First-principles data

| Compound | Space group | Theory | Formation energy [eV per atom] |
|---|---|---|---|
| Zr4CAs2N | P-3m1 | r2SCAN | -1.34 |
| MgBr2·2H2O | C2/m | r²SCAN+rVV10 | -1.34 |